DFT results

Calculations on a P interstitial in zinc-blende SiC (charge +5, no free-carrier scattering) with PBEsol (partly with r²SCAN force constants) + T-matrix and Boltzmann transport (remark: the same calculation in r2SCAN missed its lab check on dopants that give free carriers; the defect's scattering is probably a little low; may not be converged in the phonon mesh; rough, as it's largely extrapolated to long waves) yield a lattice thermal conductivity at room temperature for a defect concentration of 1 × 10²¹ cm⁻³ of 57.3 W/(m K).
Calculations on B at the In position in zinc-blende InP in F-43m, No. 216 (neutral, 1e20 defects/cm³) with HSE06 (partly with r²SCAN force constants) + T-matrix and Boltzmann transport (remark: the same calculation in r2SCAN missed its lab check) yield a 300 K lattice thermal conductivity with phonon MFPs boundary-limited to 20 nm of 3.69 W/(m K), a 300 K lattice thermal conductivity with phonon MFPs boundary-limited to 100 nm of 8.00 W/(m K) and a 300 K lattice thermal conductivity with phonon MFPs boundary-limited to 1000 nm of 16.6 W/(m K).
Calculations on O at the P position in zinc-blende AlP (charge -1, O relaxed off the site, no free-carrier scattering, 1e20 defects/cm³) with r²SCAN + T-matrix and Boltzmann transport (remark: this method missed its lab check on dopants that give free carriers; the defect's scattering is probably a little low) yield a lattice thermal conductivity at room temperature with defect scattering from force-constant changes only of 46.9 W/(m K).
Calculations on Re on Al's site in alpha-Al2O3 in R-3c (charge +1, 3 unpaired electrons, no free-carrier scattering, 1e20 defects/cm³, averaged over directions) with PBEsol (partly with r²SCAN force constants) + T-matrix and Boltzmann transport (remark: the same calculation in r2SCAN missed its lab check on dopants that give free carriers; the defect's scattering is probably a little low; leaves out scattering by the defect's spin or reorientation; may not be converged in the phonon mesh) yield a lattice thermal conductivity at room temperature with defect scattering from force-constant changes only of 33.2 W/(m K).
Calculations on As at the Ga position in wurtzite GaN (charge +2, no free-carrier scattering, 1e20 defects/cm³) with HSE06 (partly with r²SCAN force constants) + T-matrix and Boltzmann transport (remark: the same calculation in r2SCAN missed its lab check on dopants that give free carriers; the defect's scattering is probably a little low) yield a phonon thermal conductivity normal to the c-axis at room temperature of 181 W/(m K) and a κ_ph(300 K) along c of 170 W/(m K).
Calculations on substitutional Cu in diamond (C) (neutral, 3 unpaired electrons, 1e20 defects/cm³) with PBEsol (partly with r²SCAN force constants) + T-matrix and Boltzmann transport (remark: the same calculation in r2SCAN missed its lab check; leaves out scattering by the defect's spin or reorientation; from a small supercell, whose images affect the defect strongly) yield a 300 K lattice thermal conductivity with phonon MFPs boundary-limited to 20 nm of 64.8 W/(m K), a 300 K lattice thermal conductivity with phonon MFPs boundary-limited to 100 nm of 177 W/(m K) and a 300 K lattice thermal conductivity with phonon MFPs boundary-limited to 1000 nm of 338 W/(m K).
Calculations on Cl on N's site in wurtzite AlN in P63mc (neutral, Cl relaxed off the site, averaged over directions) with HSE06 (partly with r²SCAN force constants) + T-matrix and Boltzmann transport (remark: the same calculation in r2SCAN missed its lab check; the change in the bonds probably reaches beyond the atoms calculated) yield a phononic thermal conductivity at room temperature with 1 × 10¹⁷ defects per cubic centimeter of 337 W/(m K), a phonon thermal conductivity at room temperature and a defect density of 1 × 10¹⁸ cm⁻³ of 315 W/(m K), a κ_lat(300 K) at a defect concentration of 1×10¹⁹ cm⁻³ of 229 W/(m K) and a 300 K lattice thermal conductivity at a defect density of 1E20 cm-3 of 90.9 W/(m K).
Calculations on C at the Ga position in ZB GaAs (neutral, 1 unpaired electron, 1e20 defects/cm³) with r²SCAN + T-matrix and Boltzmann transport (remark: this method missed its lab check; leaves out scattering by the defect's spin or reorientation; the change in the bonds probably reaches beyond the atoms calculated) yield a 300 K lattice thermal conductivity with phonon MFPs boundary-limited to 20 nm of 5.61 W/(m K), a 300 K lattice thermal conductivity with phonon MFPs boundary-limited to 100 nm of 10.9 W/(m K) and a 300 K lattice thermal conductivity with phonon MFPs boundary-limited to 1000 nm of 18.5 W/(m K).
Calculations on Al at the Zn position in GaInZnO4 in R3m, No. 160 (ordered model, charge +1, no free-carrier scattering, 1e20 defects/cm³) with r²SCAN + T-matrix and Boltzmann transport (remark: this method missed its lab check on dopants that give free carriers; the defect's scattering is probably a little low; the real, disordered material conducts heat much less well) yield a phonon thermal conductivity normal to the c-axis at room temperature of 24.5 W/(m K) and a κ_ph(300 K) along c of 18.6 W/(m K).
With PBEsol (partly with r²SCAN force constants) + T-matrix and Boltzmann transport, we obtain for Ca on Sn's site in rutile SnO2 in P42/mnm (charge -2, no free-carrier scattering, 1e20 defects/cm³, averaged over directions) (remark: the same calculation in r2SCAN missed its lab check on dopants that give free carriers; the defect's scattering is probably a little low) a lattice thermal conductivity at room temperature with defect scattering from force-constant changes only of 29.8 W/(m K).
With HSE06 (partly with r²SCAN force constants) + Boltzmann transport (3- and 4-phonon and isotope scattering), we obtain for zinc-blende GaP in F-43m, No. 216 (remark: only informally compared with measurements) a 300 K lattice thermal conductivity with phonon MFPs boundary-limited to 20 nm of 8.39 W/(m K), a 300 K lattice thermal conductivity with phonon MFPs boundary-limited to 100 nm of 23.5 W/(m K) and a 300 K lattice thermal conductivity with phonon MFPs boundary-limited to 1000 nm of 63.0 W/(m K).
Calculations on Cr at the In position in bixbyite In2O3 (C2-symmetric In site, charge +1, 2 unpaired electrons, no free-carrier scattering, 1e20 defects/cm³) with PBEsol (partly with r²SCAN force constants) + T-matrix and Boltzmann transport (remark: the same calculation in r2SCAN missed its lab check on dopants that give free carriers; leaves out scattering by the defect's spin or reorientation) yield a phonon thermal conductivity at room temperature with the defect's mass mismatch but unchanged force constants of 12.5 W/(m K).